Calculated properties

When Bi<sub>3</sub>FO<sub>4</sub> [R-3m, No. 166] is calculated with r2SCAN, the V/N is 15.7 Å³/atom. When C<sub>16</sub>H<sub>10</sub>O<sub>4</sub> [P-1, No. 2] is calculated with r2SCAN+rVV10, the energy above the ground-state hull is 271 meV/atom, the energy of cohesion is 5.45 eV atom⁻¹ and the volumetric mass density is 1.65 g/cm³. When CaSb<sub>2</sub> [Cmcm, No. 63] is calculated with r2SCAN+rVV10, the N(E<sub>F</sub>) is 0.22 per eV per atom. When NbRh<sub>3</sub>Ta<sub>2</sub> [P4/mmm, No. 123] is calculated with r2SCAN, the ε″ (interband, 3 eV) is 19 and the ε″ (interband, 5 eV) is 13.